According to PBEsol, the (101) surface of Rb2OsO4 (I-42m) (5.1 Å film) has an electron affinity (EA) of 2.4 eV.
At the HSE06 level, a freestanding sheet of Br₆Tl₂Zr (R3̄, No. 148) (1L nanosheet) shows an electron affinity (EA) of 3.7 eV.